First-principles data

We ran r2SCAN with HSE06 band edges on a crystalline Ru3Cd/amorphous ZrO2 gate stack (remark: a learned potential made the glass; doubtful) and found that its EF − Ev at the interface is 3.396 eV.